Calculated properties

compound  space group  case  method  remark  result
hydroxylated (111) surface of bixbyite-type In₂O₃, bearing 3.4 bridging OH groups per square nanometre  -  reaction O-H* + SnBr4 → O-SnBr3* + HBr (first ligand exchange), slab model with a 1.78 nm² lateral cell  r²SCAN+rVV10  -  zero-point correction to the adsorption energy before reaction 0.02 eV; zero-point correction to the reaction energy (from the separated reactants to the separated products) -0.11 eV
amorphous In-Ga-Zn oxide (In:Ga:Zn = 2:2:1)  -  O atom (of a hydroxyl; neighbours Ga at 1.88 Å (which has 4 O), Ga at 1.96 Å (4 O); H at 0.991 Å; 0.99 Å from the defect) at interstitial H (charge +1; as a hydroxyl; nearest metals Ga at 2.4 Å, Ga at 2.4 Å, In at 2.9 Å, In at 3.1 Å and Ga at 3.1 Å), 1 eV broadening, energy scale calibrated to ZnO's measured peak  r²SCAN with half a core hole  not checked against measurements; a learned potential made the glass  peak cross-section of the O K-edge absorption (1st of 2 peaks) 0.59 Mb; peak cross-section of the O K-edge absorption (2nd of 2 peaks) 1.63 Mb
alpha-Bi₂Se₃  -  Ga_Bi  r²SCAN+rVV10 with HSE06 band edges  a further charge may be stable; this method missed its lab check  only stable charge 0.00 e
monoclinic ZrO₂  P2₁/c  F_O–N_O complex, charge +1, spin 1/2, on the O site with 3 Zr at a mean 2.09 Å and the O site with 3 Zr at a mean 2.09 Å, about C1 symmetry, nucleus: O with 3 Zr at 2.04 to 2.18 Å, 2.73 Å from the atom with the most spin  PBEsol on HSE06 geometries  this charge is never the stable one; the sign means little, as η is near 1  quadrupole coupling eQVzz/h of ¹⁷O -0.84 MHz
GaP  -  Alᵢ, in the q = +1 charge state  DFT-PBEsol  -  on-site force constant of Al (softest direction) 7.7 eV/Å²; on-site force constant of Al (intermediate direction) 7.7 eV/Å²; on-site force constant of Al (stiffest direction) 14.3 eV/Å²
hydroxylated monoclinic HfO2(-111), with 2.3 terminal OH and 2.3 bridging OH per nm²  -  reaction O-Co(C5H5)* + H2O → O-Co(OH)* + CpH (co-reactant's ligand exchange; following O-H* + CoCp2 → O-Co(C5H5)* + CpH; the grafted Co is bonded to two O of the surface), 1.31 nm² cell  r²SCAN+rVV10  -  H-C distance at the transition state (a bond that the reaction forms) 1.24 Å; Co-O distance at the transition state (a bond that the reaction forms) 2.87 Å; O-H distance at the transition state (a bond that the reaction breaks) 1.52 Å; Co-C distance at the transition state (a bond that the reaction breaks, shortest of 5) 2.02 Å; Co-C distance at the transition state (a bond that the reaction breaks, longest of 5) 2.15 Å; lower bound on the transition state's imaginary frequency 335 cm-1
non-crystalline Ga-Zn oxide of metal composition Ga:Zn = 1:5  -  Zn atom (bonded to 3 O; to 4 O without the defect; 2.61 Å from the defect) at an O vacancy holding one H (charge +1; as H on metal; the missing O was bonded to 2 Ga and 1 Zn; nearest metals Ga at 1.9 Å, Ga at 2.0 Å, Zn at 2.6 Å, Zn at 3.0 Å and Zn at 3.4 Å)  HSE06 on r²SCAN geometries  such values missed their lab check; a learned potential made the glass  quadrupole coupling C_Q of ⁶⁷Zn 49.6 MHz
otherwise clean AlN(101̄0)  -  reaction B(C2H5)3(g) + NH2* → NH(B(C2H5)2)* + C2H6(g) (exchange with a surface group; the two bonds swap partners) at a surface Al atom, a neighbouring N is H-terminated, 1.23 nm² supercell  HSE06-D3(BJ)//r²SCAN+rVV10  not checked against measurements  adsorption energy before reaction (negative if bound) -2.10 eV; reaction energy (from the separated reactants to the separated products) -1.98 eV; reaction energy (from the separated reactants to the adsorbed products, before desorption) -2.54 eV; desorption energy of the gaseous product 0.56 eV
reaction HI* → H* + I* on Si-terminated NbSi₂(101̄2) precovered with 5.2 I per nm²  -  slab area 1.53 × 10⁻¹⁴ cm² per cell  harmonic transition-state theory on optB88-vdW//rev-vdW-DF2  the same calculation in rev-vdW-DF2 missed its lab check on clean surfaces' barriers; the surface itself rearranges; any barrier to entering the layer is left out; the saddle is mainly another motion than the bond's breaking  log10 of the reaction probability per collision from the gas (300 °C, if the layer doesn't block it) 0.0
La-incorporated HfO₂/SiO₂ on Si(001)  -  Si atom (bonded to 1 F at 1.60 Å, 1 O at 1.64 Å and 2 Si at 2.33 Å; bonded to the added F; 0.6 Å into the Si from the Si/SiO2 interface at the channel's upper face) at a Si dangling bond (backed by two Si and one O) with added F (charge 0; 0.1 Å into the amorphous SiO2 from the Si/SiO2 interface at the channel's upper face) in a stack  r²SCAN ΔSCF on HSE06 geometries  atoms' shifts narrowly missed their lab check; one small model of the interface; the frozen core made Si's shifts 12% too large in test molecules  core-level Si 2p binding-energy shift (relative to the mean line inside the Si without the defect) 2.01 eV
HfSiO4  I41/amd  Ge on Hf's site, charge +1, spin 1/2, about C1 symmetry, nucleus: O with 1 Si at 1.61 Å and 2 Hf at 2.11 to 2.24 Å, 2.61 Å from the atom with the most spin  r²SCAN on HSE06 geometries  in a test radical the isotropic part was over 25% off the all-electron value  isotropic ¹⁷O hyperfine coupling a -5.37 MHz; axial ¹⁷O hyperfine coupling b (A∥ = a + 2b) -10.0 MHz
a-InGaZnO (In:Ga:Zn = 1:3:6)  -  O atom (bonded to 1 In, 1 Ga and 2 Zn; 2.98 Å from the defect) at an O vacancy with one H 2.5 Å away (charge -1; as H on metal; the missing O was bonded to 1 Ga and 2 Zn; the metals nearest to the vacant site are Zn at 1.3 Å, Ga at 1.7 Å, Ga at 2.8 Å, Zn at 2.9 Å and Zn at 3.4 Å)  LAK on r²SCAN geometries  such values missed their lab check; a learned potential made the glass; metals trap two of the electrons, and in HSE06 such forms are almost never as stable as charge +1  quadrupole coupling C_Q of ¹⁷O 1.63 MHz
rhombohedral BaTiO3  R3m  interstitial Pt  DFT-HSE06  a lower state may be missing; this method missed its lab check on levels  emission width at 300 K (electron capture at charge +3) 0.63 eV
SiO₂(101) (α-cristobalite, single SiOH: 4.9 nm⁻²)  -  O atom (in C3H11AlNO3; bonded to H and O; accepting an H bond from O) of the adsorbed product of the step O-AlH2(NMe3)* + O3 → O-AlH(NMe3)(OOOH)* (earlier: AlH3(NMe3) binds at O-H and loses H as H2), adsorbed at an areal density of 0.61/nm²  r²SCAN ΔSCF on r²SCAN+rVV10 geometries  not checked against measurements; the product may have lower forms; less sure, as electrons probably drifted into a level that the hole pulls down  core-level O 1s binding-energy shift (relative to O bonded to O in gaseous O3) -1.27 eV; final-state (screening) part of the O 1s shift (relative to O bonded to O in gaseous O3) -1.22 eV
threefold-coordinated Ge atom with one dangling bond and three Ge neighbours, near the interface between SiO₂ and Ge(001)  -  1.1 Å into the Ge from interface 2, total charge 0, reaction: Ge-H → bare Ge + H in a nearby bond  RPBE + transition-state theory with a kT/h prefactor  one path at one site in one model; not checked against measurements  log10 of the zero-point-corrected forward rate per second (at 125 °C) -6.2; log10 of the zero-point-corrected forward rate per second (at 400 °C) 1.8
4H-SiC  P63mc  Be on Si's site next to S on C's site, 4H polytype, charge +1, spin 1/2, on the hexagonal site of Si and the quasi-cubic site of C, about C1 symmetry, nucleus: C with 3 Si at 1.87 Å and 1 Be at 2.08 Å, with the most spin  DFT-HSE06  -  principal ¹³C hyperfine value (smallest in size) 1.53 MHz; principal ¹³C hyperfine value (middle in size) 1.57 MHz; principal ¹³C hyperfine value (largest in size) 135 MHz; core-polarization part of the isotropic ¹³C hyperfine coupling -51.1 MHz
cubic AlOs  Pm3̄m  Hf_Al  DFT-r2SCAN  -  Bader charge of Hf 1.70 e; magnetic moment of Hf 0 μB; relaxation volume 8.1 Å³; shortest Hf-Os distance 2.68 Å; shortest Hf-Al distance 3.00 Å
amorphous InGaZnO4  -  O atom (bonded to 2 In, 1 Ga and 1 Zn; 2.80 Å from the defect) at an O vacancy holding one H (charge -1; as H on metal; the missing O was bonded to 3 In; nearest metals In at 1.7 Å, In at 1.8 Å, In at 2.2 Å, Zn at 3.1 Å and In at 3.2 Å)  LAK on r²SCAN geometries  such values missed their lab check; a learned potential made the glass; it may ionize in a larger cell; metals trap two of the electrons, and in HSE06 such forms are almost never as stable as charge +1  quadrupole coupling C_Q of ¹⁷O -1.87 MHz
Si vacancy near the SiO₂/SiC (4H) interface on the polar faces, structure model 3  -  0.6 Å into 4H-SiC from interface 1, the Si face (0001) against SiO₂, site bonded to 3 C + 1 O  DFT-r2SCAN  one site in one model; includes a wider rearrangement of the stack; the same calculation in HSE06 missed its lab check  effective correlation energy U (charge -2) 1.03 eV; effective correlation energy U (charge -3) 0.53 eV
a-InGaZnO (In:Ga:Zn = 2:3:1)  -  O atom (bonded to 2 In and 2 Ga; to 1 In and 2 Ga without the defect; 2.94 Å from the defect) at interstitial H (charge -1; as H on metal; nearest metals In at 1.7 Å, In at 3.0 Å, Ga at 3.1 Å, Ga at 3.3 Å and Ga at 3.6 Å)  DFT-r2SCAN  not checked against measurements; a learned potential made the glass; usually not the lowest form at this charge; without the cell's charged background, about 0.2 eV higher per unit of positive charge; with the core hole its sign may differ  initial-state O 1s binding-energy shift (relative to its element's mean in the defect-free film) 0.26 eV; initial-state O 1s binding-energy shift (relative to the same atom without the defect) -0.26 eV
Nb impurity at the Σ5 (310)[001] symmetric tilt grain boundary in face-centered cubic Ir  -  one impurity atom per 0.94 nm²  DFT-r2SCAN  not checked against measurements  free-surface segregation energy from a substitutional site in bulk Ir (negative if bound) (solute at its most stable site on either fracture surface) -0.30 eV
gas-phase reaction Hf(MeCp)2(CH3)2 + SiF(OH)(OSiH3)2 → Hf(OSiF(OSiH3)2)(MeCp)2(CH3) + CH4  -  second reactant: a molecular model of a silanol beside a fluoride; surface modeled: silica  transition-state theory with Eckart tunneling on ωB97M-V//ωB97X-D3(BJ)  not checked against measurements; overstated, as the saddle lies below the reactants  log10 of the rate constant in cm³ molecule⁻¹ s⁻¹ (100 °C, high-pressure limit) -18.7; log10 of the rate constant in cm³ molecule⁻¹ s⁻¹ (200 °C, high-pressure limit) -18.6; log10 of the rate constant in cm³ molecule⁻¹ s⁻¹ (300 °C, high-pressure limit) -18.5; log10 of the rate constant in cm³ molecule⁻¹ s⁻¹ (400 °C, high-pressure limit) -18.4
twofold-coordinated N with a dangling bond (bonded to two Si) near the Si₃N₄/Si(001) interface  -  1.6 Å into the amorphous Si3N4 from interface 1, total charge 0, reaction: N-H → bare N + H in a nearby bond  RPBE + transition-state theory with a kT/h prefactor  one path at one site in one model; the bonds that change differ from those named; the products have a lower arrangement; not checked against measurements  log10 of the zero-point-corrected reverse rate per second (at 125 °C) 7.1; log10 of the zero-point-corrected reverse rate per second (at 400 °C) 9.7
gaseous c-C3F6O  -  name: hexafluoropropylene oxide  G0W0@ωB97X-D3(BJ)//ωB97X-D3(BJ)  not checked against measurements  binding energy of occupied level 10 (counted from the highest, with levels of like energy grouped) 20.3 eV; binding energy of occupied level 11 (counted from the highest, with levels of like energy grouped) 21.1 eV; binding energy of occupied level 12 (counted from the highest, with levels of like energy grouped) 21.6 eV; binding energy of occupied level 13 (counted from the highest, with levels of like energy grouped) 21.9 eV; binding energy of occupied level 14 (counted from the highest, with levels of like energy grouped) 23.3 eV; binding energy of occupied level 15 (counted from the highest, with levels of like energy grouped) 24.1 eV